{"compound": "CdHgSSe", "space_group": "P3m1", "system": "-3% biaxial strain in the (0001) plane", "method": "GGA-PBEsol", "min. optical phonon freq. at Γ (imag. as negative) [cm-1]": 26.12}
{"compound": "hexagonal VB2", "system": "uniaxial strain ε = +1.6% along [1-100]", "method": "PET-OMat-S (machine-learned potential)", "min. optical phonon freq. at Γ (imag. as negative) [cm-1]": 438.9}
{"compound": "tetragonal rutile SnO2", "system": "(001) biaxial strain, ε = +3%", "method": "GGA-PBE", "min. optical phonon freq. at Γ (imag. as negative) [cm-1]": 89.92}
{"compound": "ordered AlP0.5Sb0.5", "space_group": "R3m", "system": "(0001) biaxial strain, ε = +1%", "method": "DFT-LDA", "min. optical phonon freq. at Γ (imag. as negative) [cm-1]": 75.47}
{"compound": "L12 NbRu3", "system": "under 7.5 GPa", "method": "GGA-PBEsol", "min. optical phonon freq. at Γ (imag. as negative) [cm-1]": 153.2}
{"compound": "NaLuO2", "space_group": "R-3m", "method": "PET-MAD-S 1.6+D3(BJ) (machine-learned potential)", "min. optical phonon freq. at Γ (imag. as negative) [cm-1]": 147.9}
{"compound": "ordered GeS0.5Se0.5", "system": "two-dimensional structure, +1% in-plane biaxial strain", "method": "GGA-PBEsol", "min. optical phonon freq. at Γ (imag. as negative) [cm-1]": 74.51}
{"compound": "ordered Si0.5Sn0.5", "space_group": "Pmma", "method": "DFT-LDA", "min. optical phonon freq. at Γ (imag. as negative) [cm-1]": 29.21}
{"compound": "SnSi5C6", "space_group": "P3m1", "system": "under 3 GPa", "method": "PET-OMat-S (machine-learned potential)", "min. optical phonon freq. at Γ (imag. as negative) [cm-1]": 87.64}
{"compound": "GaAl2SbAs2", "space_group": "I-4m2", "method": "GGA-PBE", "min. optical phonon freq. at Γ (imag. as negative) [cm-1]": 67.12}
{"compound": "NiRu", "space_group": "P4/mmm", "method": "MACE-MPA-0 (machine-learned potential)", "min. optical phonon freq. at Γ (imag. as negative) [cm-1]": 157.2}
{"compound": "ordered Al0.25Ga0.75P", "space_group": "P-43m", "system": "(001) biaxial strain, ε = +3%", "method": "PET-OMAD-S (machine-learned potential)", "min. optical phonon freq. at Γ (imag. as negative) [cm-1]": 93.37}